Simulation summary

## W$_2$MoN$_3$ in P-6m2, N-site C (CN) (next to 6 W), site fraction 1/12
DFT-PBEsol results
lattice constant a: 2.852 Å
lattice constant c: 8.557 Å
mean distance from the doped site to its 6 nearest neighbours: 2.173 Å
change in volume per atom: 0.139 %

## Mg3MoN4 in Pmn21, Ag substituting for Mg (site 1 of 2), 1 in 12
DFT (r2SCAN) results
lattice constant a: 6.804 Å
lattice constant b: 5.819 Å
lattice constant c: 5.222 Å
mean distance from the doped site to its 4 nearest neighbours: 2.258 Å
change in volume per atom: 1.329 %

## TiMnSb in P4/nmm
DFT-PBEsol results
lattice constant a: 4.068 Å
lattice constant c: 6.042 Å
density: 7.459 g/cm³
mean distance to the nearest neighbour: 2.555 Å
shortest distance between two atoms: 2.524 Å

## SnGe$_3$Te$_4$ in Pm, Ge-site Al (AlGe) (site 2 of 3), site fraction 1/12
r²SCAN+rVV10 results
lattice constant a: 7.348 Å
lattice constant b: 4.231 Å
lattice constant c: 7.729 Å
mean distance from the doped site to its 3 nearest neighbours: 2.809 Å
change in volume per atom: -0.680 %

## anatase titanium dioxide, Ti-site Rh (RhTi), site fraction 1/10
DFT (r2SCAN) results
lattice constant a: 3.801 Å
lattice constant c: 9.506 Å
mean distance from the doped site to its 6 nearest neighbours: 1.974 Å
change in volume per atom: 0.413 %

## Tl$_2$Hg$_3$Se$_4$ in C2/c, Tl-site In (InTl), site fraction 1/8
DFT (r2SCAN) results
lattice constant a: 12.24 Å
lattice constant b: 6.959 Å
lattice constant c: 13.65 Å
mean distance from the doped site to its 3 nearest neighbours: 3.027 Å
change in volume per atom: -0.428 %

## Ti3NbMn4 in Pmmm, Cd substituting for Mn (next to 4 Nb and 4 Ti), 12.5% Cd
DFT-PBEsol results
lattice constant a: 3.016 Å
lattice constant b: 4.392 Å
lattice constant c: 8.239 Å
mean distance from the doped site to its 8 nearest neighbours: 2.687 Å
change in volume per atom: 4.983 %

## discandium carbide in P-3m1, Sc-site Ag (AgSc), 5.56% Ag doping
DFT (r2SCAN) results
lattice constant a: 3.316 Å
lattice constant c: 5.607 Å
mean distance from the doped site to its 3 nearest neighbours: 2.434 Å
change in volume per atom: -1.348 %

## WCo$_3$Ni$_4$ in I4/mmm
DFT (r2SCAN) results
lattice constant a: 3.485 Å
lattice constant c: 14.74 Å

## Mg2Rh3In in P4/mmm
DFT (r2SCAN) results
lattice constant a: 3.140 Å
lattice constant c: 9.328 Å
density: 8.525 g/cm³
mean distance to the nearest neighbour: 2.702 Å
shortest distance between two atoms: 2.683 Å

## silver indium selenide in R-3m, Ag-site Pb (PbAg), site fraction 1/7
DFT (r2SCAN) results
lattice constant a: 3.989 Å
lattice constant c: 20.11 Å
mean distance from the doped site to its 6 nearest neighbours: 2.967 Å
change in volume per atom: 2.371 %

## NiZnAs in F-43m
DFT (r2SCAN) results
lattice constant a: 5.616 Å